bare tungsten(110) versus amorphous SiO2, OH coverage 4.1 nm⁻², initial uptake of bis(cyclopentadienyl)dimethylhafnium after the inhibitor (dimethylamino)trimethylsilane (100 Pa; a layer with a one-molecule gap in each cell wherever it stays), precursor at 10 Pa / transition-state theory on r²SCAN+rVV10 (no better than guessing on published processes) (remark: this method missed its lab check on sticking probabilities; first steps on ideal surfaces, not a film's selectivity; one patch of a glass that a learned potential made; the slab has a lower form; this approach missed its lab check on selectivity; uptake on SiO2 is rough; uptake on W(110) may be too high) / log10 of the ratio of the uptake rate on W(110) to that on SiO2 at 150 °C 9.7 / log10 of the ratio of the uptake rate on W(110) to that on SiO2 at 250 °C 9.1